DFT results

We ran r2SCAN+SOC on Cd_Mg (site 2 of 5) in tetragonal Mg₁₄InSn [P4/mmm] (1 in 28) (remark: doubtful: it includes the strain energy of another functional's geometry) and found that its substitutional energy is -0.3 eV.

We ran DFT (r2SCAN) on a (101)-oriented MoSi2-type Ti₂Pd surface [I4/mmm] (11.8 Å film) and found that its average nearest-neighbor distance is 2.677 Å, its vertical distance between the film's topmost and bottommost nuclei is 10.56 Å and its minimum nearest-neighbour distance is 2.653 Å.

When Pd5S2 [C2/c] is calculated with DFT (r2SCAN), the atomic volume is 15 Å^3/atom.

When Ag_Si in Ni₂SiO₄ spinel (1 in 4) is calculated with DFT (PBEsol), the M_tot per cell is 12.98 μ_B and the maximum local spin moment is 1.488 μ_B.

When V_O⁰ (4-fold site) in monoclinic CaH₂O₂ [P2₁/c] (40-atom cell, from the pure elements) is calculated with DFT-LDA (remark: doubtful: it includes the strain energy of another functional's geometry), the formation enthalpy is 4.6 eV.

We ran hybrid DFT (HSE06) on V_As⁰ (site 1 of 2) in orthorhombic Al₅As₄Sb [Imm2] (30-atom cell, from the pure elements) and found that its formation enthalpy is 4.4 eV.

We ran BEEF-vdW on monoclinic BaCaZn₂Sn₂ [Cm] (remark: doubtful: it includes the strain energy of another functional's geometry) and found that its mixing energy relative to CaZnSn and BaZnSn in the P63mc structure is 5.712 meV/atom.

We ran hybrid DFT (HSE06) on P_Bi in monoclinic Bi₂Se₃O₁₀ [C2/c] (1 in 4) and found that its theoretical widest DOS gap near the Fermi level EF is 4.611 eV and its theoretical electronic gap between occupied and empty levels is 4.611 eV.

When a neutral Ba vacancy in Ba2SrHf2O7 [I4/mmm] (24-atom cell, from the pure elements) is calculated with DFT (r2SCAN), the formation enthalpy is 9.1 eV.

We ran DFT (r2SCAN) on Hᵢ⁰ in rhombohedral AlGa [R-3m] (under -1.5% of biaxial strain in the (0001) plane ({111} on the underlying cubic axes), 32-atom cell) and found that its mean density of states in a window of roughly ±0.4 eV centred on EF is 0.371 states/eV per atom.

We ran hybrid DFT (HSE06) on a (100)-oriented monoclinic Mg₄In₃Ga₂ surface [C2/m] (9.2 Å film) and found that its workfunction is 4.0 eV.

When Cr_Si (site 3 of 4) in monoclinic SnSi₂N₄ [Pm] (1 in 8) is calculated with DFT-LDA (remark: doubtful: it includes the strain energy of another functional's geometry), the substitutional energy is 3.1 eV.